HSE06 on r2SCAN geometries predicts that an O atom (neighbours Ga at 1.86 Å (which has 4 O), In at 2.08 Å (4 O), In at 2.12 Å (5 O); 2.5 Å from the defect) at an O vacancy (charge +1; the missing O was bonded to 1 In and 2 Zn; nearest metals Zn at 2.0 Å, In at 2.2 Å, Zn at 2.9 Å, Ga at 3.1 Å and Ga at 3.3 Å) in a-InGaZnO$_{4}$ at a low density of 5.24 g/cm³ (remark: a learned potential made the glass; it may ionize in a larger cell; this form is never the stable one in HSE06) has a net s spin on the atom (in its PAW sphere) of 0.014 electrons and a net p spin on the atom (in its PAW sphere) of 0.029 electrons. r2SCAN+rVV10 gives the etch step *AlH + *H → AlH2(g) (the Al is an adatom, and takes H from the terrace) on Al(111) with 0.9 H/nm² on the terrace (cell area 1.10 nm²) (remark: the saddle may be that of another motion) a zero-point correction to the activation barrier (from the start of the path) of -0.02 eV.